* M'-yttrium tantalate (P2/c), -2% biaxial strain in the (100) plane: HSE06+BSE binding energy of the lowest direct exciton 1.105 eV, refractive index at 589 nm with excitons 2.200
* CO2 (C2), -3% biaxial strain in the (001) plane, other dimensions held: HSE06+BSE binding energy of the lowest direct exciton 1.718 eV, energy of the lowest bright exciton 8.510 eV, refractive index at 589 nm with excitons 1.709; vs experimental value: unstrained CO2 (solid, Pa-3): refractive index 1.41 (at 589 nm)